Simulation summary

silanol-terminated alpha-quartz SiO2(0001) (9.7 OH nm⁻², all geminal), ordered monolayer of the aminosilane C22H49NSi (O-H* + R-SiMe2(NMe2) → O-SiMe2R* + HNMe2, R = octadecyl), 1.95 molecules per nm², 2 per cell by BEEF-vdW on rev-vdW-DF2 geometries (remark: this kind of calculation missed its lab check; such changes were mostly too negative) -> work function shift relative to the uncoated surface, from the vacuum potential step in the absence of band bending -0.89 eV
amorphous phase of InGaZnO4 (3 K/ps quench), O atom (bonded to 2 Ga and 1 Zn; 3.15 Å from the defect) at an O vacancy (charge +2; the missing O was bonded to 1 In, 1 Ga and 1 Zn; nearest metals Zn at 2.3 Å, Zn at 2.8 Å, Ga at 3.0 Å, Ga at 3.0 Å and In at 3.2 Å) by r²SCAN (remark: such values missed their lab check; a learned potential made the glass) -> ¹⁷O quadrupole coupling C_Q (eQV_zz/h) -4.80 MHz, η (EFG) 0.60